First-principles data

wurtzite AlN, calcium substituting for aluminum next to germanium substituting for aluminum, charge -1, spin 1/2, about C1 symmetry, nucleus: Al with 4 N at 1.83 to 1.90 Å, 3.27 Å from the atom with the most spin / DD-PBE0 on HSE06 geometries (remark: this charge is never the stable one) / e²qQ/h of ²⁷Al -4.23 MHz / Voronoi atomic spin population ρ 0.016 electrons
α-Al2O3 in R-3c, interstitial Ni, charge +1, spin 1/2, about Ci symmetry, nucleus: Al with 6 O at 1.83 to 1.99 Å, 3.7 Å from the atom with the most spin, mean of 2 alike / hybrid DFT (HSE06) / e²qQ/h of ²⁷Al -3.84 MHz / nuclear quadrupole coupling asymmetry η 0.55 / Voronoi atomic spin population ρ 0.000 electrons